{"compound": "WSe2", "system": "sheet, +1% biaxial strain in its plane", "method": "Stillinger-Weber (force field)", "energy relative to the unstrained cell [meV/atom]": 2.966, "mean in-plane stress, positive in tension [N/m]": 1.493}
{"compound": "orthorhombic WTe3O12", "space_group": "Pmm2", "method": "HSEsol", "computed band gap [eV]": 0.0}
{"compound": "monoclinic Ge2Bi2Te5", "space_group": "Cm", "method": "HSE03", "computed band gap [eV]": 0.4}
{"compound": "Sr2CuO4", "space_group": "I4/mmm", "system": "-3% uniaxial strain along [001]", "method": "LDA", "energy relative to the unstrained cell [meV/atom]": 9.149, "uniaxial stress, positive in tension [GPa]": -7.886}